Crystal	Space group	System	Method	Remark	Result
4H-SiC	P6_3mc, #186	point defect As(i), 4H, q = 0, 1 unpaired electron, averaged over crystal directions	r2SCAN + T-matrix and Boltzmann transport	this method missed its lab check; leaves out scattering by the defect's spin or reorientation	lattice thermal conductivity at 300 K (1e17 defects/cm³) 425 W/(m K); lattice thermal conductivity at 300 K (1e18 defects/cm³) 398 W/(m K); lattice thermal conductivity at 300 K (1e19 defects/cm³) 290 W/(m K); lattice thermal conductivity at 300 K (1e20 defects/cm³) 142 W/(m K)
wurtzite GaN	-	point defect Al(i), q = +1, defect density 1×10²⁰ cm⁻³, without phonon-carrier scattering, orientational average	PBEsol (partly with r2SCAN force constants) + T-matrix and Boltzmann transport	the same calculation in r2SCAN missed its lab check on dopants that give free carriers; the defect's scattering is probably a little low; rough, as an atom is too loosely held to be harmonic	lattice thermal conductivity at 300 K (free paths limited by boundaries to 20 nm) 14.2 W/(m K); lattice thermal conductivity at 300 K (free paths limited by boundaries to 100 nm) 28.8 W/(m K); lattice thermal conductivity at 300 K (free paths limited by boundaries to 1000 nm) 49.1 W/(m K)
diamond (C)	-	point defect Re(C), q = +1, 2 unpaired spins, without phonon-carrier scattering	PBEsol (partly with r2SCAN force constants) + T-matrix and Boltzmann transport	the same calculation in r2SCAN missed its lab check on dopants that give free carriers; leaves out scattering by the defect's spin or reorientation; from a small supercell, whose images affect the defect strongly	lattice thermal conductivity at 300 K (1e17 defects/cm³) 2300 W/(m K); lattice thermal conductivity at 300 K (1e18 defects/cm³) 2120 W/(m K); lattice thermal conductivity at 300 K (1e19 defects/cm³) 1370 W/(m K); lattice thermal conductivity at 300 K (1e20 defects/cm³) 401 W/(m K)
beta-Ga2O3	C2/m	Pd on Ga's site, octahedral Ga site, charge +1, no free-carrier scattering, averaged over directions	HSE06 (partly with r2SCAN force constants) + T-matrix and Boltzmann transport	the same calculation in r2SCAN missed its lab check on dopants that give free carriers; the defect's scattering is probably a little low	lattice thermal conductivity at 300 K (1e17 defects/cm³) 16.2 W/(m K); lattice thermal conductivity at 300 K (1e18 defects/cm³) 16.2 W/(m K); lattice thermal conductivity at 300 K (1e19 defects/cm³) 16.2 W/(m K); lattice thermal conductivity at 300 K (1e20 defects/cm³) 15.5 W/(m K); lattice thermal conductivity at 300 K (1e21 defects/cm³) 11.7 W/(m K)